Simulation summary

Co3PtSi4 in R3, #146
functional: DFT-r2SCAN
DOS within ~0.2 eV of E_F: 0.426 states/eV per atom

K2SrH2Br2 in P4/mmm
functional: r2SCAN+D3(BJ)
orientationally averaged effective hole mass (harmonic average): 1.204 m_0